GaRh₃Ge₂ (P6/mmm, no. 191) by HSE06 hybrid DFT → density of states within about 0.2 eV of the Fermi level 0.286 states/eV per atom
MnTiSb (P4/nmm, no. 129), +3.38% shear, axes [001] and [100] by DFT (PBEsol) → density of states within about 0.2 eV of the Fermi level 0.576 states/eV per atom, energy relative to the unstrained cell 1.435 meV/atom, shear stress 0.787 GPa
HgKCl₃ (Pm-3m, no. 221) by DFT-LDA → density of states within about 0.2 eV of the Fermi level 0.129 states/eV per atom, shear modulus (Hill average) 10.46 GPa, Young's modulus (Hill average) 28.83 GPa, elastic constant C11 66.55 GPa, elastic constant C12 25.67 GPa, elastic constant C44 6.45 GPa
TiWMn (I4mm), +1% biaxial strain in the (110) plane by mBEEF (remark: doubtful: the cell may not be fully relaxed) → density of states within about 0.2 eV of the Fermi level 0.425 states/eV per atom, mean Fermi velocity 5.341 10⁵ m/s
Pd₃Pt₃Y₂ (Pmmm, no. 47), under biaxial strain of +1% in the (001) plane by r2SCAN meta-GGA → density of states within about 0.2 eV of the Fermi level 0.647 states/eV per atom, energy relative to the unstrained cell 1.903 meV/atom, mean in-plane stress, positive in tension 1.655 GPa
Al₄CuNi₅ (P4/mmm, no. 123) by PBEsol+SOC (remark: doubtful) → density of states within about 0.2 eV of the Fermi level 0.487 states/eV per atom
sudburyite (PdSb) by LAK → density of states within about 0.2 eV of the Fermi level 0.460 states/eV per atom, mean Fermi velocity 7.946 10⁵ m/s
Ni₃C (P6₃22, no. 182), under biaxial strain of +0.75% in the (10-10) plane by HSE06 hybrid DFT → density of states within about 0.2 eV of the Fermi level 0.383 states/eV per atom, energy relative to the unstrained cell 0.938 meV/atom, mean in-plane stress, positive in tension 2.205 GPa
CaYPd4Si2P2 (P4mm), +3% uniaxial strain along [110], other dimensions held by DFT (PBEsol) → density of states within about 0.2 eV of the Fermi level 0.427 states/eV per atom, energy relative to the unstrained cell 7.290 meV/atom, uniaxial stress, positive in tension 4.641 GPa
MoNbTe₄ (Amm2, no. 38) by OFR2 → density of states within about 0.2 eV of the Fermi level 0.587 states/eV per atom
NiPt₂Y (P4/mmm, no. 123) by BEEF-vdW → density of states within about 0.2 eV of the Fermi level 0.778 states/eV per atom, mean Fermi velocity 3.182 10⁵ m/s, spin polarisation near the Fermi level -48.82 %, shear modulus (Hill average) 65.49 GPa, Young's modulus (Hill average) 170.3 GPa, elastic constant C11 202.1 GPa
NbTaCN (R-3m, no. 166) by AM05 → density of states within about 0.2 eV of the Fermi level 0.274 states/eV per atom